Formula; Space group; System; Functional; Remark; Result
monoclinic IrSCl3; P21, monoclinic; -; HSE06; -; theoretical band-gap energy 3.2 eV
triclinic PbF3; P1, triclinic; -; r2SCAN+rVV10; -; enthalpy of formation -2.3 eV per atom
GdU2O5F; Imm2; -; HSE06; -; mean atomic volume 14 Å^3/atom
rhombohedral SrTlF3; R3c, rhombohedral; -; r2SCAN+rVV10; -; mean atomic volume 19 Å^3/atom
orthorhombic MnK2Se2; Ibam, orthorhombic; -; r2SCAN+rVV10; -; bulk modulus B_0 26 GPa
trigonal NbCr2O6; P312, trigonal; -; PBE; -; net magnetization 0.6 Bohr magnetons per atom
monoclinic GdO2H2Cl; P21/m, monoclinic; -; PBE; -; net magnetization 0.0 Bohr magnetons per atom
tetragonal Hg3F5; I4/mmm, tetragonal; -; r2SCAN; -; net magnetization 0.0 Bohr magnetons per atom
La2NiTcO6; P21/c; double counting: following, kelvin: 600; PBEsol+DMFT at 600 K; -; magnetic-ion share of the DOS at whichever edge of that gap has the smaller share 62 %
orthorhombic Fe2CuLiTeS3; P2221, orthorhombic; -; r2SCAN; -; net magnetization 0.0 Bohr magnetons per atom
monoclinic W2Mn3Cl12; Cm, monoclinic; -; r2SCAN+U+rVV10; the magnetic order is undecided; "maximum on-site magnetic moment 4.49 Bohr magnetons; μ_0M_s 0.41 T"
orthorhombic In2PdLa; Cmcm, orthorhombic; -; PBE; -; net magnetization 0.0 Bohr magnetons per atom